First-principles data

* B adatom on Ti(0001): transition-state theory on PBEsol (remark: the same calculation in r2SCAN+rVV10 missed its lab check on barriers; the adatom is metastable, as it's lower once it enters or rearranges the surface; the program warned about an electronic state; the prefactor is assumed, and may be tenfold off) jump rate per path along the easiest diffusion direction at 25 °C 5.4e+09 s⁻¹, jump rate per path along the easiest diffusion direction at 100 °C 2.8e+10 s⁻¹, jump rate per path along the easiest diffusion direction at 250 °C 2e+11 s⁻¹, jump rate per path along the easiest diffusion direction at 400 °C 6.2e+11 s⁻¹